Within HSE06 hybrid DFT, Al$_3$BN$_4$ (space group Cm, no. 8) is found to have a theoretical minimum direct band gap of 5.29 eV.
Within diffusion Monte Carlo on cohesion (with LDA's fixed nodes, against r²SCAN+rVV10), CsYBeTe3 (space group Cmcm) is found to have a cohesive energy correction ΔE$_{coh}$ from diffusion quantum Monte Carlo of -0.12 eV atom⁻¹.